First-principles data

Calculations on hexagonal Re$_{2}$MoS$_{4}$Se$_{2}$ (space group #187) with r²SCAN+D3(BJ) yield a density of states within about 0.2 eV of the Fermi level of 0.425 states/eV per atom, a spin polarisation near the Fermi level of 64.15 % and a largest spin moment on one atom of 0.602 μB.
With r²SCAN+D3(BJ), we obtain for trigonal Mg$_{4}$STe$_{3}$ (space group #156) a mean electron effective mass of 0.27 m_e.